Computed values

| compound | symmetry | method | result |
|---|---|---|---|
| La2 N4 Sn1 Sr1 | #63 | r2SCAN meta-GGA | elastic constant (C44) 18.6 GPa; elastic constant (C55) 57.5 GPa; elastic constant (C66) 31.5 GPa |
| CsTl(SH)2 | I4/m | r²SCAN+SOC | valence spin splitting 0.00 meV; valence spin splitting coefficient α 0.00 eV Å; conduction spin splitting 0.00 meV; conduction spin splitting coefficient α 0.00 eV Å |